Computed values

When tetragonal MoPt₃ (No. 139) is calculated with DFT (r2SCAN), the a is 3.883 angstrom, the unit cell dimension c is 8.067 angstrom, the density is 18.60 g/cc, the mean nearest-neighbour distance is 2.746 angstrom and the shortest interatomic distance is 2.746 angstrom.
We ran DFT (PBEsol) on a Ni_Co center in hexagonal U₂Co₃Si (No. 194) (16.7% Ni) and found that its a is 5.017 angstrom, its unit cell dimension c is 7.453 angstrom, its mean dopant–neighbour distance over the 12 closest atoms is 2.661 angstrom and its relative change in volume per atom is 0.539 %.
When tetragonal Sr₂Ca₂SbBiO (No. 107) is calculated with hybrid DFT (HSE06), the a is 4.807 angstrom and the unit cell dimension c is 17.12 angstrom.
When trigonal HfW₁₁Mo₉C₂₁ (No. 157) is calculated with DFT (r2SCAN), the a is 5.063 angstrom and the unit cell dimension c is 19.83 angstrom.
We ran DFT (r2SCAN) on a Ni_Pt center in rhombohedral Nb₂Mn₃Pt (No. 166) (1 in 4) and found that its a is 4.721 angstrom, its unit cell dimension c is 12.66 angstrom, its mean dopant–neighbour distance over the 12 closest atoms is 2.607 angstrom and its relative change in volume per atom is -1.744 %.
When orthorhombic Na₂PbI₄ (No. 65) is calculated with hybrid DFT (HSE06), the a is 9.217 angstrom, the unit-cell edge length b is 13.14 angstrom and the unit cell dimension c is 4.622 angstrom.
When Ru2Co2NiRh (Pmm2) is calculated with DFT (PBEsol), the a is 2.603 angstrom, the unit-cell edge length b is 3.627 angstrom, the unit cell dimension c is 7.647 angstrom, the density is 11.08 g/cc, the mean nearest-neighbour distance is 2.452 angstrom and the average nearest-neighbor distance around Ni (CN = 12) is 2.560 angstrom.
We ran DFT (r2SCAN) on tetragonal YMnPdSi₂ (No. 119) and found that its a is 4.046 angstrom, its unit cell dimension c is 9.794 angstrom, its density is 6.347 g/cc, its mean nearest-neighbour distance is 2.513 angstrom and its shortest interatomic distance is 2.362 angstrom.